We ran MACE-MPA-0 (machine-learned potential) on Y2CoMnO6 in P-6m2 and found that its bulk modulus is 145 GPa.